Calculated properties

TiBa2Si2O8 [P4bm]; DFT (PBEsol); calculated minimum direct band gap 4.07 eV
GeNCl [Pmmn]; HSE06 hybrid DFT; calculated minimum direct band gap 3.12 eV
Na2(NO3)Cl [P2/c]; HSE06 hybrid DFT; calculated minimum direct band gap 5.15 eV
AlGaP2N4 [P1]; HSE06 hybrid DFT; calculated minimum direct band gap 3.82 eV; volumetric mass density 3.40 g/cm³; E_compound − E_competing phases 105 meV atom⁻¹
TaSrKO4 [P4/nmm]; HSE06 hybrid DFT; calculated minimum direct band gap 3.84 eV; calculated band gap in the presence of spin-orbit coupling 3.56 eV
Ti3O3N2 [Cmcm]; HSE06 hybrid DFT; calculated minimum direct band gap 2.85 eV
Zn3SeS2 [Imm2]; HSE06 hybrid DFT; calculated minimum direct band gap 2.83 eV; volumetric mass density 4.48 g/cm³; E_compound − E_competing phases 8 meV atom⁻¹
Si3O4NF [Cm]; HSE06 hybrid DFT; calculated minimum direct band gap 7.04 eV